First-principles data

free-standing (010) slab of nonpolar orthorhombic (Pbcn) ZrO2 with 6 cation layers, indices based on a 5.0 × 5.6 × 5.2 Å unit cell, bare surfaces by r2SCAN+rVV10 (remark: the same calculation in HSE06 missed its lab check; the Pbcn crystal isn't quite a minimum; it may have no barrier to the lower form; only metastable; the k-mesh can miss a band edge) → ionization energy from the bulk VBM averaged over both surfaces 5.16 eV
a-Ga-Zn-O (cation ratio Ga:Zn = 1:2), Ga atom (bonded to 5 O; 3.16 Å from the defect) at an O vacancy holding one H (charge -1; as H on metal; the missing O was bonded to 1 Ga and 2 Zn; nearest metals Zn at 1.5 Å, Ga at 1.6 Å, Zn at 1.9 Å, Ga at 3.2 Å and Zn at 3.2 Å) by LAK on r2SCAN geometries (remark: such values missed their lab check; a learned potential made the glass; metals trap two of the electrons, and in HSE06 such forms are almost never as stable as charge +1) → quadrupole interaction constant C_Q of the ⁷¹Ga nucleus -25.4 MHz
elementary step SiH4* → SiH3* + H* on NbSi2(10-12) (Si termination) with CH3 pre-adsorbed at 7.8 per nm², 1.53 nm² of surface per periodic cell by RPBE//rev-vdW-DF2 (remark: the surface itself rearranges; the layer rearranges into a higher form than its reference, and a lower one may exist; may include a further rebuilding of the surface) → activation energy of the reverse reaction from the separately adsorbed products 0.76 eV, transition-state energy relative to that on the clean surface, both referenced to the gas phase 0.82 eV
AlN in P63mc, nickel on the aluminum sublattice at a threading mixed dislocation with b = 1/3⟨11-23⟩, 1/3⟨11-23⟩(1-100) slip system, dislocation line along [0001], lowest-energy core configuration found, 1 defect per 10.0 Å of dislocation length by DFT (r2SCAN) (remark: this method missed its lab check in Si; may not be converged with the cell's size) → binding energy to the dislocation in charge state -1 (positive = attractive) 1.90 eV, binding energy to the dislocation in charge state 0 (positive = attractive) 1.96 eV, binding energy to the dislocation in charge state -2 (positive = attractive) 3.17 eV
a-InGaZnO4, one Kr atom, at the migration bottleneck of one glass model, centred 1.62 Å from the nearest atom before gas insertion, tightest contact 2.59 Å from guest Kr to host Zn by PBE0-D3(BJ) on r2SCAN+rVV10 geometries (remark: not checked against measurements; a learned potential made the glass; bonds of the glass change; a lower path may be missing) → activation energy of permeability (peak of the lowest-barrier path across the glass, gas-phase reference) 4.42 eV, migration energy Em (deepest site to the peak of the lowest-barrier path across the glass) 2.57 eV
α-PdCl2(110), top Pd atom (originally bonded to 4 Cl) carrying 2 H (the surface has 2 Cl fewer), 1.55 nm² cell by r2SCAN+rVV10 (remark: a state may be metastable) → atoms-in-molecules (AIM) Bader charge of Pd 0.53 e, total ligand charge by Bader partitioning -0.26 e, Δz(Pd), outward positive -0.10 Å, d_min(Pd–surface) 2.28 Å, number of bonds still linking the Pd atom to the surface 2
surface reaction CH3CH(CH3)OH_ads → CH3C(CH3)OH_ads + H_ads on Mo(110) with 1.8 × 10¹⁴ cm⁻² of preadsorbed CH2CHCHCH2, 1.12 nm² of surface per periodic cell by optB88-vdW//rev-vdW-DF2 (remark: the same calculation in rev-vdW-DF2 missed its lab check on clean surfaces' barriers; the layer has a lower arrangement that the search missed; any barrier to entering the layer is left out) → transition-state energy relative to the gas-phase reactant 0.10 eV
bare Nb(110) substrate, ordered monolayer of the phosphonic acid C12H27O3P (R-PO(OH)2 → RPO3H* + ½ H2, R = dodecyl), molecular coverage 3.72 nm⁻², 2 per periodic cell by rev-vdW-DF2 (remark: this kind of calculation missed its lab check; such tilts were far too large) → average cant angle of the tails, measured from the surface normal 49 °